Simulation summary

HSE06 hybrid DFT gives Au replacing Si in 3C-SiC in F-43m (total magnetic moment 3 μB for q = 0 and 2 μB for q = -1) (remark: the spin is unsure; such values missed their lab check) a structural relaxation energy of the q = 0 state from the atomic positions of the q = -1 state of 0.25 eV, a Huang–Rhys factor for lattice relaxation after the charge-state change -1 → 0, evaluated in charge state 0 of 5.4, an effective vibrational quantum ħΩ at charge 0 along the generalized coordinate Q between charge states 0 and -1 of 36 meV, a structural relaxation energy of the q = -1 state from the atomic positions of the q = 0 state of 0.25 eV, a Huang–Rhys factor for lattice relaxation after the charge-state change 0 → -1, evaluated in charge state -1 of 5.2 and an effective vibrational quantum ħΩ at charge -1 along the generalized coordinate Q between charge states 0 and -1 of 37 meV. r2SCAN meta-GGA predicts that the W-H pair (W_Hf–H_i) in HfZrO4 in Pc (total magnetic moment 0 μB for q = +3 and 1 μB for q = +2) (remark: the pair isn't bound at some charges; such values missed their lab check) has a structural relaxation energy of the q = +3 state from the atomic positions of the q = +2 state of 0.88 eV, a Huang–Rhys factor for lattice relaxation after the charge-state change +2 → +3, evaluated in charge state +3 of 19, an effective vibrational quantum ħΩ at charge +3 along the generalized coordinate Q between charge states +3 and +2 of 39 meV, a structural relaxation energy of the q = +2 state from the atomic positions of the q = +3 state of 0.88 eV, a Huang–Rhys factor for lattice relaxation after the charge-state change +3 → +2, evaluated in charge state +2 of 19 and an effective vibrational quantum ħΩ at charge +2 along the generalized coordinate Q between charge states +3 and +2 of 38 meV. HSE06 hybrid DFT predicts that Mn replacing Zr in monoclinic ZrO2 in P21/c (total magnetic moment 3 μB for q = 0 and 4 μB for q = -1) (remark: such values missed their lab check) has a structural relaxation energy of the q = 0 state from the atomic positions of the q = -1 state of 1.23 eV, a Huang–Rhys factor for lattice relaxation after the charge-state change -1 → 0, evaluated in charge state 0 of 26, an effective vibrational quantum ħΩ at charge 0 along the generalized coordinate Q between charge states 0 and -1 of 41 meV, a structural relaxation energy of the q = -1 state from the atomic positions of the q = 0 state of 1.39 eV, a Huang–Rhys factor for lattice relaxation after the charge-state change 0 → -1, evaluated in charge state -1 of 31 and an effective vibrational quantum ħΩ at charge -1 along the generalized coordinate Q between charge states 0 and -1 of 40 meV. HISS gives the B-Cu pair (B_Si–Cu_i) in quartz (SiO2) in P3221 (total magnetic moment 0 μB for q = 0 and 1 μB for q = -1) (remark: one charge is never the lowest (negative U); from an extrapolated curve; such values missed their lab check) a structural relaxation energy of the q = -1 state from the atomic positions of the q = 0 state of 2.33 eV and a Huang–Rhys factor for lattice relaxation after the charge-state change 0 → -1, evaluated in charge state -1 of 63. r2SCAN meta-GGA gives the O-O pair (O_i–O_i) in beta-Si3N4 (net magnetization 0 μB (q = 0), 1 μB (q = -1), metastable geometry for q = 0) (remark: from an extrapolated curve; such values missed their lab check) a structural relaxation energy of the q = 0 state from the atomic positions of the q = -1 state of 0.98 eV and a Huang–Rhys factor for lattice relaxation after the charge-state change -1 → 0, evaluated in charge state 0 of 19. r2SCAN meta-GGA gives Mo on Al's site in alpha-Al2O3 in R-3c (net spin 0 μB at charge -3 and 1 μB at charge -4, in a metastable form at charge -3) (remark: a lower electronic state was found; an unsure charge correction; such values missed their lab check) a structural relaxation energy of the q = -3 state from the atomic positions of the q = -4 state of 1.05 eV, a Huang–Rhys factor for lattice relaxation after the charge-state change -4 → -3, evaluated in charge state -3 of 14, an effective vibrational quantum ħΩ at charge -3 along the generalized coordinate Q between charge states -3 and -4 of 64 meV, a structural relaxation energy of the q = -4 state from the atomic positions of the q = -3 state of 1.05 eV, a Huang–Rhys factor for lattice relaxation after the charge-state change -3 → -4, evaluated in charge state -4 of 14 and an effective vibrational quantum ħΩ at charge -4 along the generalized coordinate Q between charge states -3 and -4 of 64 meV. r2SCAN meta-GGA predicts that the In-O pair (In_Si–O_i) in diamond cubic Si (total magnetic moment 1 μB for q = 0 and 0 μB for q = -1) (remark: the pair isn't bound at some charges; such values missed their lab check) has a structural relaxation energy of the q = -1 state from the atomic positions of the q = 0 state of 0.30 eV. HSE06 hybrid DFT predicts that the vacancy-H pair (V_O–H_i) in m-HfO2 (at the O site with 4 Hf neighbors (average distance 2.20 Å), spin moment 0 μB in the -1 charge state and 1 μB in the -2 charge state) (remark: from an extrapolated curve; such values missed their lab check) has a structural relaxation energy of the q = -2 state from the atomic positions of the q = -1 state of 0.69 eV and a Huang–Rhys factor for lattice relaxation after the charge-state change -1 → -2, evaluated in charge state -2 of 18. HSE06 hybrid DFT gives Si on B's site in BN in F-43m (net spin 1 μB at charge 0 and 0 μB at charge -1) (remark: one charge is never the lowest (negative U); such values missed their lab check) a structural relaxation energy of the q = 0 state from the atomic positions of the q = -1 state of 3.16 eV, a Huang–Rhys factor for lattice relaxation after the charge-state change -1 → 0, evaluated in charge state 0 of 31, an effective vibrational quantum ħΩ at charge 0 along the generalized coordinate Q between charge states 0 and -1 of 99 meV, an effective vibrational quantum ħΩ at charge -1 along the generalized coordinate Q between charge states 0 and -1 of 93 meV and an emission bandwidth at 0 K for hole capture by a center of charge -1 of 0.95 eV. HSE06 hybrid DFT gives N replacing O in argutite (GeO2) (net magnetization 1 μB (q = +2), 0 μB (q = +1), metastable geometry for q = +2) (remark: one charge is never the lowest (negative U); from an extrapolated curve; such values missed their lab check) a structural relaxation energy of the q = +2 state from the atomic positions of the q = +1 state of 1.63 eV and a Huang–Rhys factor for lattice relaxation after the charge-state change +1 → +2, evaluated in charge state +2 of 41. r2SCAN meta-GGA predicts that the Li-S pair (Li_Ga–S_N) in hexagonal GaN (total magnetic moment 2 μB for q = +1 and 1 μB for q = 0) (remark: one charge would lose its carrier to a band; from an extrapolated curve; such values missed their lab check) has a structural relaxation energy of the q = +1 state from the atomic positions of the q = 0 state of 0.27 eV and a Huang–Rhys factor for lattice relaxation after the charge-state change 0 → +1, evaluated in charge state +1 of 6.7. HISS predicts that Br replacing O in beta-Ga2O3 in C2/m (at the O site with 3 Ga neighbors (average distance 1.91 Å), spin moment 0 μB in the +3 charge state and 1 μB in the +2 charge state) (remark: one charge is never the lowest (negative U); from an extrapolated curve; such values missed their lab check) has a structural relaxation energy of the q = +3 state from the atomic positions of the q = +2 state of 3.14 eV. r2SCAN meta-GGA gives vanadium replacing La in hexagonal La2O3 in P-3m1 (total magnetic moment 2 μB for q = 0 and 3 μB for q = -1) (remark: from an extrapolated curve; such values missed their lab check) a structural relaxation energy of the q = -1 state from the atomic positions of the q = 0 state of 1.20 eV. HISS predicts that Pt replacing Zn in B4 ZnO (total magnetic moment 2 μB for q = +2 and 1 μB for q = +1) (remark: the spin is unsure; such values missed their lab check) has a structural relaxation energy of the q = +2 state from the atomic positions of the q = +1 state of 0.94 eV, a Huang–Rhys factor for lattice relaxation after the charge-state change +1 → +2, evaluated in charge state +2 of 50, an effective vibrational quantum ħΩ at charge +2 along the generalized coordinate Q between charge states +2 and +1 of 15 meV, a structural relaxation energy of the q = +1 state from the atomic positions of the q = +2 state of 1.11 eV, a Huang–Rhys factor for lattice relaxation after the charge-state change +2 → +1, evaluated in charge state +1 of 47 and an effective vibrational quantum ħΩ at charge +1 along the generalized coordinate Q between charge states +2 and +1 of 20 meV. DD-r2SCAN gives Sr replacing Al in wurtzite AlN (total magnetic moment 2 μB for q = +1 and 1 μB for q = 0) (remark: such values missed their lab check) a structural relaxation energy of the q = +1 state from the atomic positions of the q = 0 state of 0.84 eV, a Huang–Rhys factor for lattice relaxation after the charge-state change 0 → +1, evaluated in charge state +1 of 19, an effective vibrational quantum ħΩ at charge +1 along the generalized coordinate Q between charge states +1 and 0 of 37 meV, a structural relaxation energy of the q = 0 state from the atomic positions of the q = +1 state of 0.86 eV, a Huang–Rhys factor for lattice relaxation after the charge-state change +1 → 0, evaluated in charge state 0 of 18 and an effective vibrational quantum ħΩ at charge 0 along the generalized coordinate Q between charge states +1 and 0 of 40 meV. r2SCAN meta-GGA predicts that Mn replacing In in c-In2O3 (In site in a shell of 6 O, mean radius 2.18 Å, charge states +1 and 0 with net moments of 3 μB and 4 μB respectively, the 0 state being metastable) (remark: one charge would lose its carrier to a band; such values missed their lab check) has a structural relaxation energy of the q = +1 state from the atomic positions of the q = 0 state of 1.12 eV, a Huang–Rhys factor for lattice relaxation after the charge-state change 0 → +1, evaluated in charge state +1 of 25, an effective vibrational quantum ħΩ at charge +1 along the generalized coordinate Q between charge states +1 and 0 of 41 meV and an effective vibrational quantum ħΩ at charge 0 along the generalized coordinate Q between charge states +1 and 0 of 33 meV. HSE06 hybrid DFT gives Mg on Ga's site next to interstitial H in zinc-blende GaAs in F-43m (net spin 1 μB at charge -1 and 0 μB at charge -2, in a metastable form at charge -1) (remark: one charge is never the lowest (negative U); the pair isn't bound at some charges; depends on the cell's size; from an extrapolated curve; such values missed their lab check) a structural relaxation energy of the q = -1 state from the atomic positions of the q = -2 state of 0.08 eV and a Huang–Rhys factor for lattice relaxation after the charge-state change -2 → -1, evaluated in charge state -1 of 7.2.